stannite copper magnesium tin sulfide; phonons at Γ and the response to a field (r2SCAN); total (electronic + ionic) dielectric constant passed to AMSET: 10.0; effective POP energy: 37 meV